Simulation summary

## TaSe4 (P4/mcc), (110) surface, 12.5 Å film
GAM results
DOS near EF (about ±0.2 eV): 0.238 states/eV per atom

## MgSc5Ir4 (P4/mmm)
r²SCAN-L results
DOS near EF (about ±0.2 eV): 0.332 states/eV per atom

## AlRuZr (P31m, No. 157), neutral zirconium-on-aluminum antisite defect (Zr(Al)), 27-atom supercell
HSE06 results
DOS near EF (about ±0.4 eV): 0.495 states/eV per atom

## BaSn2O3 (Pnna), neutral Sn interstitial, 24-atom cell
r2SCAN results
maximum host-atom displacement Δr_max: 1.444 Å

## Fe2GeO5 (Cmcm, No. 63)
PBEsol results
volume: 11 Å³ per atom

## AuK2Cs3As2, (11-20) film, ≈9-Å-thick layer, indices in the ordered crystal's lattice basis
rev-vdW-DF2 results
EA: 2.6 eV

## AgSr4 (I4/m, No. 87), (001)-oriented surface, d_slab = 6.0 Å
PBEsol results
remark: doubtful
DOS near EF (about ±0.2 eV): 1.298 states/eV per atom

## RuSe2 (C2/m), Ta substituting for Ru, 1 in 12
rVV10 results
DOS near EF (about ±0.4 eV): 0.338 states/eV per atom